DFT results

According to r2SCAN, the (101̄2) hexagonal YCuPb surface (space group P6₃mc) has a surface energy σ of 1.1 J/m2.